Cu2SiTe3 [Cc], Si on Te's site, site 4a at 0.38 0.08 0.13, in the growth that favours it most; r2SCAN+rVV10 with HSE06 band edges (remark: further charges may be stable); formation energy with Fermi level at valence band top (charge 0) 1.62 eV; formation energy with Fermi level at valence band top (charge -1) 1.65 eV; formation energy with Fermi level at valence band top (charge -2) 1.76 eV
tetragonal MgHgZn2Se4 [I-42m], Mg-site Li, in the growth that favours it most; r2SCAN+rVV10 with HSE06 band edges; formation energy with Fermi level at valence band top (charge +1) 0.59 eV; formation energy with Fermi level at valence band top (charge -1) 1.11 eV
LiGaSi2O6 [C2/c], O vacancy, site 8f at 0.13 0.26 0.67, in the growth that favours it most; r2SCAN with HSE06 band edges (remark: further charges may be stable; The perfect crystal gains by a distortion that a defect or a carrier set off in another calculation, so it is probably unstable at 0 K, and these numbers are for the undistorted form); formation energy with Fermi level at valence band top (charge +2) -5.50 eV; formation energy with Fermi level at valence band top (charge +1) -0.96 eV; formation energy with Fermi level at valence band top (charge 0) 1.80 eV
AgCuGa2O4 [P-6m2], Cu vacancy, in the growth that favours it most; r2SCAN with HSE06 band edges; formation energy with Fermi level at valence band top (charge 0) 1.48 eV; formation energy with Fermi level at valence band top (charge -1) 1.55 eV
monoclinic LaY3O6 [C2], Y-site Mg, site 4c at 0.24 0.28 0.74, in the growth that favours it most; r2SCAN with HSE06 band edges; formation energy with Fermi level at valence band top (charge +1) 1.76 eV; formation energy with Fermi level at valence band top (charge 0) 2.45 eV; formation energy with Fermi level at valence band top (charge -1) 3.57 eV
rhombohedral indium gallium zinc oxide [R3m], In-site Ce, in the growth that favours it most; r2SCAN with HSE06 band edges (remark: further charges may be stable); formation energy with Fermi level at valence band top (charge +1) -1.80 eV
tetragonal Ba4Zr3TiO12 [I4mm], missing O atom, site 2a at 0 0 -0.0, in the growth that favours it most; r2SCAN with HSE06 band edges (remark: further charges may be stable; By its imaginary polar vibration the perfect crystal would distort at 0 K, and these numbers are for the undistorted form); formation energy with Fermi level at valence band top (charge +2) -6.63 eV; formation energy with Fermi level at valence band top (charge +1) -2.83 eV; formation energy with Fermi level at valence band top (charge 0) 1.17 eV
monoclinic Cd2AsCl2 [P21/c], Cl-site F, site 4e at 0.24 0.53 0.69, in the growth that favours it most; r2SCAN+rVV10 with HSE06 band edges (remark: further charges may be stable); formation energy with Fermi level at valence band top (charge 0) 0.37 eV; formation energy with Fermi level at valence band top (charge -2) 3.62 eV
monoclinic Cu2Al2TeSe3 [C2], Se-site N, site 2b at 0 0.76 0.5, in the growth that favours it most; r2SCAN with HSE06 band edges; formation energy with Fermi level at valence band top (charge 0) 2.90 eV; formation energy with Fermi level at valence band top (charge -1) 2.98 eV
monoclinic La2AgP2O [C2/m], O-site S, in the growth that favours it most; r2SCAN with HSE06 band edges; formation energy with Fermi level at valence band top (charge 0) 1.61 eV
hexagonal Sr4Ta2O9 [P63/m], Sr-site Eu, site 2b at 0 0 0, in the growth that favours it most; r2SCAN with HSE06 band edges; formation energy with Fermi level at valence band top (charge +2) -3.18 eV; formation energy with Fermi level at valence band top (charge +1) -3.31 eV; formation energy with Fermi level at valence band top (charge 0) 0.12 eV; formation energy with Fermi level at valence band top (charge -1) 5.52 eV
Ag2HgGeS4 [I-42m], Cr on Ge's site, in the growth that favours it most; r2SCAN with HSE06 band edges; formation energy with Fermi level at valence band top (charge +2) 0.73 eV; formation energy with Fermi level at valence band top (charge +1) 0.68 eV; formation energy with Fermi level at valence band top (charge 0) 1.08 eV; formation energy with Fermi level at valence band top (charge -1) 2.38 eV; formation energy with Fermi level at valence band top (charge -2) 4.42 eV